First-principles data

According to r2SCAN meta-GGA, Sb at the Te position (Sb_Te) in a sheet of MoSTe (1 in 12) (remark: doubtful) has a work function φ of 5.86 eV.
At the DFT-LDA level, AlGa₃As₄ (010) (Cm) (9.9 Å film) shows an average nearest-neighbor distance ⟨dNN⟩ of 2.418 Å, a film thickness t from the outermost nuclear positions of 8.356 Å and a smallest interatomic separation of 2.386 Å.
According to MACE-MPA-0+D3(BJ) (machine-learned potential), indium monoselenide (010) (Pnnm) (5.5 Å film) has a surface energy σ of 0.50 J/m².
According to DFT (PBE), Pb₄SnSeTe₄ (R3m) has an E_form of -0.41 eV atom⁻¹.
According to HSE06 hybrid DFT, Sn₂SiGeO₈ (P1) has a calculated bandgap of 4.19 eV.
At the DFT (PBE) level, the (11-20) surface of GeSiC (P3m1) (9.9 Å film) shows a density of electronic states g(E) within roughly 0.2 eV on either side of the Fermi level of 0.247 states/eV per atom.
According to PBEsol+D3, Be2BrCl3 (Cm) has a formation energy referenced to the Ibam phases of BeCl₂ and BeBr₂ of 2.681 meV per atom.
At the vdW-DF-cx level, a freestanding sheet of Sn₂GeSe₆ (C2/m) (3 layers) shows an electron affinity χ of 5.61 eV.
At the r2SCAN+rVV10 level, N at the C position (N_C) (site 2 of 3) in TaTi₄C₅ (R3̄m) (20% N) shows a density of electronic states g(E) within roughly 0.4 eV on either side of the Fermi level of 0.267 states/eV per atom.
At the DFT (PBE) level, vanadium at the Mo position in a sheet of molybdenum diselenide (25% V) (remark: doubtful: the moment doesn't fit the electron count, so bands are partly filled on this k-mesh) shows a calculated widest DOS gap near the Fermi level EF of 1.093 eV and a calculated occupied-unoccupied gap of 0.000 eV.
At the DFT-LDA level, a neutral Ta self-interstitial (Taᵢ) in TaNbO₅ (Pm) (28-atom cell, from the pure elements) shows a defect formation enthalpy ΔHf of 0.95 eV.
According to DFT (PBEsol), the (100) surface of Ba3LaAs2 (Immm) (4.7 Å film) has an average nearest-neighbor distance ⟨dNN⟩ of 3.086 Å, a film thickness t from the outermost nuclear positions of 3.344 Å and a smallest interatomic separation of 2.867 Å.